First-principles data

1. WMoN2 (Pmm2): PBEsol (remark: doubtful: it includes the strain energy of another functional's geometry) energy of formation -0.44 eV per atom
2. NaSbO3 (sodium antimonate) (R3c): PBE energy of formation -1.55 eV per atom